First-principles data

Formula & Symmetry & Case & Theory & Remark & Result \\
\hline
Ca$_{3}$MgLa$_{2}$Pt$_{4}$ & C222, No. 21 & - & r2SCAN & - & formation energy per atom -0.84 eV/atom \\
α-FeSO$_{4}$ & - & neutral Fe-site vacancy (VFe), 36-atom cell & r2SCAN & - & M$_{tot}$ per cell 22 μ_B; largest local magnetic moment (spin contribution) 3.864 μ_B \\
SrTa$_{3}$O$_{6}$ & R3m, No. 160 & W dopant on a Ta site (WTa), 1 in 15 & HSE06 & doubtful: the cell isn't fully relaxed & density of states N(E) averaged over approximately E$_{F}$ ± 0.4 eV 0.261 states/eV per atom \\
Ag2Cu3Al2 & R3m & neutral C interstitial, 28-atom cell & BEEF-vdW & - & density of states N(E) averaged over approximately E$_{F}$ ± 0.4 eV 0.303 states/eV per atom \\
Y$_{2}$WO$_{6}$ & P4$_{2}$/mnm, No. 136 & Mo dopant on a W site (MoW), 1 in 4 & LDA & doubtful: it includes the strain energy of another functional's geometry & ΔE$_{sub}$ 1.19 eV \\
Co6PdNi & P3m1 & (11-20) surface, 5.0 Å film & PBEsol & - & net magnetization 1.46 μB/atom \\
Pt$_{8}$In & I4/mmm, No. 139 & - & r2SCAN & - & density of states N(E) averaged over approximately E$_{F}$ ± 0.4 eV 0.918 states/eV per atom; polycrystalline shear modulus in the Voigt-Reuss-Hill approximation 66.45 GPa; VRH Young's modulus 183.0 GPa; elastic stiffness constant C$_{11}$ 355.0 GPa; elastic stiffness constant C$_{12}$ 175.2 GPa; elastic stiffness constant C$_{13}$ 214.4 GPa \\
MgAgP & F-43m & (110) surface, 6.4 Å film & PBEsol & - & calculated VBM–CBM gap 0.00 eV \\
Ba$_{2}$VN$_{3}$ & Cmce, No. 64 & P dopant on a N site (P$_{\mathrm{N}}$) (site 2 of 3), 1 in 12 & HSE06 & - & calculated largest eigenvalue gap in the neighborhood of the Fermi level 2.106 eV; calculated highest occupied to lowest unoccupied eigenvalue gap 2.106 eV \\
(010)-oriented Mg$_{2}$GeSiN$_{4}$ surface & Pmn2$_{1}$, No. 31 & 11.4 Å film & PBEsol & - & CBM depth below vacuum 2.49 eV \\
CuAs$_{2}$Se & P3m1, No. 156 & - & LDA & - & minimum optical phonon frequency ω$_{min}$ at the Γ point (imaginary modes negative) 53.74 1/cm \\
Ag8In2Sn & C2/m & - & PET-MAD-S 1.6 (machine-learned potential) & without LO-TO splitting & ω$_{max}$(Γ) 137 1/cm \\
RbSO2H & C2/m & N substituting for O (site 2 of 3), 1 in 16 & mBEEF & doubtful: it includes the strain energy of another functional's geometry & ΔE$_{sub}$ 4.89 eV \\
(10-11)-oriented ScInO surface & R-3m, No. 166 & 8.9 Å film & HSE06 & doubtful: it includes the strain energy of another functional's geometry & γ$_{surf}$ 0.78 J/m² \\
Mg$_{4}$Rh$_{2}$Ag$_{3}$ & P-3m1, No. 164 & - & HSEsol & - & density of states N(E) averaged over approximately E$_{F}$ ± 0.4 eV 0.234 states/eV per atom \\
(11-20)-oriented Mg$_{2}$CoSn surface & P6$_{3}$/mmc, No. 194 & 8.8 Å film & PBEsol & - & γ$_{surf}$ 1.20 J/m² \\